Task: estimate the hybrid DFT (HSE06) result for substitutional sulfur on the nitrogen site (S_N) in LaIr2B2N (space group I4/mmm, tetragonal) (1 in every 5 substituted).
Answer: density of states within about 0.4 eV of the Fermi level 0.110 states/eV per atom

Task: estimate the hybrid DFT (HSE06) result for Ru substituting for Rh (next to 8 Pt and 4 Rh) in Rh3Pt4Pd (space group C2/m) (1 in 12).
Answer: density of states within about 0.4 eV of the Fermi level 1.095 states/eV per atom

Q: What does optPBE-vdW give for TiMoCN (space group P3, trigonal)?
A: The density of states within about 0.4 eV of the Fermi level is 0.415 states/eV per atom.

Q: What does vdW-DF3-opt1 give for MoZn6 (space group Fm-3m)?
A: The density of states within about 0.4 eV of the Fermi level is 0.675 states/eV per atom.

Q: What does r2SCAN+D3(BJ) give for ScHfIrPd (space group F-43m)?
A: The density of states within about 0.4 eV of the Fermi level is 0.595 states/eV per atom.

Q: What does DFT (PBEsol) give for Mg2Cd2Hg4TeSe7 (space group I4mm, tetragonal)?
A: The density of states within about 0.4 eV of the Fermi level is 0.349 states/eV per atom.

Q: What does DFT (r2SCAN) give for a neutral He interstitial in TiPt6Ga (space group P4/mmm) (32-atom cell)?
A: The density of states within about 0.4 eV of the Fermi level is 0.444 states/eV per atom.

Task: estimate the optB88-vdW result for a neutral oxygen vacancy defect (Vac_O) (site 4 of 4) in Sr3NbTi2O9 (space group Cmmm, orthorhombic) (30 atoms/cell).
Answer: density of states within about 0.4 eV of the Fermi level 0.293 states/eV per atom

Q: What does hybrid DFT (HSE06) give for substitutional germanium on the carbon site (Ge_C) (next to 3 Ta and 3 V) in Ta3V2C5 (space group C2/m, monoclinic) (1 in every 15 substituted)?
A: The density of states within about 0.4 eV of the Fermi level is 0.232 states/eV per atom.

Q: What does AM05 give for ZrNb2VN4 (space group Pmm2, orthorhombic)?
A: The density of states within about 0.4 eV of the Fermi level is 0.412 states/eV per atom.

Q: What does r2SCAN+SOC give for substitutional cadmium on the bismuth site (Cd_Bi) (next to 1 Bi and 3 Pd) in PtPd3Bi8 (space group R-3, rhombohedral) (1 in every 16 substituted)?
A: The density of states within about 0.4 eV of the Fermi level is 0.459 states/eV per atom.

Task: estimate the DFT (r2SCAN) result for substitutional zinc on the silicon site (Zn_Si) (6-fold site) in Zr2Ni12Si7 (space group P-3, trigonal) (1 in every 14 substituted) (remark: doubtful: the average over energy may be far from the value at the Fermi level itself, and can even change the other way).
Answer: density of states within about 0.4 eV of the Fermi level 0.498 states/eV per atom

Q: What does BEEF-vdW give for AgZnIn (space group P3m1, trigonal)?
A: The density of states within about 0.4 eV of the Fermi level is 0.362 states/eV per atom.

Q: What does MVS give for a neutral tungsten vacancy defect (Vac_W) (site 1 of 4) in ordered TaW4.5Mo0.5 (space group I4/mmm, tetragonal) (24 atoms/cell)?
A: The density of states within about 0.4 eV of the Fermi level is 0.474 states/eV per atom.

Q: What does r2SCAN+SOC give for ScPd14Zn (space group P4/mmm)?
A: The density of states within about 0.4 eV of the Fermi level is 1.026 states/eV per atom.

Q: What does MS2 give for a neutral aluminum antisite on the platinum site (Al_Pt) in PtNiAl2 (space group I-4m2, tetragonal) (36 atoms/cell)?
A: The density of states within about 0.4 eV of the Fermi level is 0.224 states/eV per atom.

Task: estimate the r2SCAN+D3(BJ)-ATM result for Au (space group C2/m, monoclinic) (remark: doubtful).
Answer: density of states within about 0.4 eV of the Fermi level 0.237 states/eV per atom

Q: What does r2SCAN-L give for ZrAg2In (space group Fm-3m)?
A: The density of states within about 0.4 eV of the Fermi level is 0.406 states/eV per atom.

Task: estimate the vdW-DF2 result for SrPdP (space group Amm2, orthorhombic).
Answer: density of states within about 0.4 eV of the Fermi level 0.556 states/eV per atom

Q: What does DFT (PBEsol) give for Zr5FePt2 (space group Pbam, orthorhombic)?
A: The density of states within about 0.4 eV of the Fermi level is 1.001 states/eV per atom, the shear modulus (Hill average) is 24.29 GPa, the Young's modulus (Hill average) is 68.72 GPa, the Poisson's ratio (Hill average) is 0.415, the longitudinal speed of sound in a polycrystal is 4.129 km/s and the transverse speed of sound in a polycrystal is 1.576 km/s.

Q: What does hybrid DFT (HSE06) give for substitutional nickel on the palladium site (Ni_Pd) in PdAu7 (space group Fm-3m, cubic) (1 in every 4 substituted)?
A: The density of states within about 0.4 eV of the Fermi level is 0.240 states/eV per atom.

Q: What does HISS give for a neutral calcium vacancy defect (Vac_Ca) in CaTiNbIr2 (space group I-4m2, tetragonal) (25 atoms/cell)?
A: The density of states within about 0.4 eV of the Fermi level is 0.523 states/eV per atom.

Task: estimate the DFT (PBEsol) result for a neutral Ti vacancy in ScTi3 (space group P63/mmc) (24-atom cell).
Answer: density of states within about 0.4 eV of the Fermi level 1.369 states/eV per atom

Q: What does HISS give for a neutral arsenic self-interstitial (As_i) in Y4AsSe3 (space group Pm-3m, cubic) (32 atoms/cell)?
A: The density of states within about 0.4 eV of the Fermi level is 0.305 states/eV per atom.